DFT results

crystal; space group; case; method; remark; result
Cu2GeTeS2; Imm2, no. 44; -; r2SCAN+rVV10; -; volume 20.6 Å³ per atom
Ga2Zn2O5; R3m, no. 160; temperature: 300; HSE06; -; "lattice thermal conductivity in its best direction at 300 K by the Boltzmann equation in HSE06 10.00 W/(m K); mean lattice thermal conductivity with one isotope of each element at 300 K by the Boltzmann equation in HSE06 9.70 W/(m K); share of the heat-carrying phonons' scattering that is by four-phonon collisions at 300 K by the Boltzmann equation in HSE06 7.4 %; free path beyond which half of the heat is carried at 300 K by the Boltzmann equation in HSE06 20.7 nm; lattice thermal conductivity along a at 300 K by the Boltzmann equation in HSE06 10.00 W/(m K); lattice thermal conductivity along b at 300 K by the Boltzmann equation in HSE06 10.00 W/(m K)"
GaMg2AsN4; Pmn21, no. 31; -; r2SCAN; -; bulk modulus 156 GPa
MgZnSi2P4; I-4; -; r2SCAN; -; lattice thermal conductivity in its best direction at 300 K by the Boltzmann equation in r2SCAN 19.56 W/(m K)
Co2(CO3)(OH)2; P21/c; -; r2SCAN+U; -; calculated band gap 3.04 eV
Sn2AlNb5; I4/mcm, no. 140; -; r2SCAN; -; magnetic moment 0.00 μB per atom
Zr3SiO8; I-42m, no. 121; -; HSE06; without LO-TO splitting; highest zone-center phonon 853 cm⁻¹
Al2CaP2; P63/mmc, no. 194; (10-10) face; r2SCAN; -; surface energy 0.87 J/m²